formula  case  functional  remark  final-state energy E_FS measured from the neutral passivated site and gas-phase H2O at infinite separation [eV]
near-interface Ge dangling bond with three Ge back-bonds at GeO2/Ge(001)  1.5 Å into the Ge from interface 2, total charge 0, reaction: Ge-H + H2O → Ge-OH + H2  RPBE  one path at one site in one model; the products have a lower arrangement; not checked against measurements  0.85